{"formula": "Mg3SeO6", "sg": "R-3, no. 148", "xc": "MACE-MPA-0+D3(BJ) (machine-learned potential)", "formation energy per atom [eV/atom]": -2.19}
{"formula": "MoWTe4", "sg": "C2/m, no. 12", "xc": "r2SCAN meta-GGA", "remark": "doubtful: it includes the strain energy of another functional's geometry", "formation energy per atom [eV/atom]": -0.21}
{"formula": "GaTlSeTe", "sg": "P3m1, no. 156", "xc": "PBE+D3(BJ)", "formation energy per atom [eV/atom]": -0.22}
{"formula": "In4TeSe2S", "sg": "Cm, no. 8", "case": "nanosheet, 1 layer", "xc": "r2SCAN+D3(BJ)", "formation energy per atom [eV/atom]": -0.56}
{"formula": "Cs3RbO2", "sg": "Pn-3m", "xc": "MACE-MPA-0 (machine-learned potential)", "formation energy per atom [eV/atom]": -0.98}
{"formula": "GaIn3Se3S3", "sg": "P1, no. 1", "xc": "DFT (PBE)", "formation energy per atom [eV/atom]": -0.46}
{"formula": "Al5Ni2", "sg": "C2/m, no. 12", "xc": "DFT-LDA", "remark": "doubtful: it includes the strain energy of another functional's geometry", "formation energy per atom [eV/atom]": -0.33}
{"formula": "Ge4SSeTe2", "sg": "Pm, no. 6", "xc": "PET-OMat-S (machine-learned potential)", "remark": "doubtful: it includes the strain energy of another functional's geometry", "formation energy per atom [eV/atom]": -0.13}